Calculated properties

Formula	System	Method	Remark	Estimated outward translational energy of the desorbed Pt atom after a recoil of 7.418 eV [eV]	Estimated outward translational energy of the desorbed Pt atom after a recoil of 9.495 eV [eV]
bare Pt(100)	recoil ejection of Pt from the surface, kick along the outward normal to the Pt atom, which has 8 Pt-Pt bonds to the surface and is outermost, 1.23 nm² cell at 0 K	r²SCAN molecular dynamics	not checked against measurements	0.30	2.51